Task: estimate the PBEsol result for AgCuZn₄ [C2/m] (-4.5% biaxial strain in (100), no Poisson relaxation).
Answer: D(E) averaged from about 0.2 eV below to about 0.2 eV above EF 0.201 states/eV per atom, strain energy 51.67 meV per atom and avg. in-plane stress (+ = tension) -15.01 GPa

Q: What does r²SCAN+D3(BJ) give for C₃H₆S [P2₁/c]?
A: The lowest zone-centre optic mode frequency (negative when imaginary) is 46.70 cm⁻¹.